Simulation summary

* a-In-Ga-O (cation ratio In:Ga = 2:1), O atom (of a hydroxyl; neighbours Ga at 1.86 Å (which has 5 O), In at 2.16 Å (5 O); H at 1.026 Å; 1.03 Å from the defect) at interstitial H (charge +1; as a hydroxyl; nearest metals In at 2.3 Å, Ga at 2.4 Å, Ga at 2.7 Å, In at 3.0 Å and In at 3.2 Å), broadening = 1 eV, energy calibrated to expt. ZnO peak: r2SCAN with half a core hole (remark: not checked against measurements; a learned potential made the glass) oxygen K-edge photoabsorption cross section at peak 1 of 3 0.57 Mb, X-ray absorption cross-section σ at the 2nd of 3 O K-edge peaks 0.81 Mb, σ_peak (O K-edge XAS, peak 3 of 3) 1.25 Mb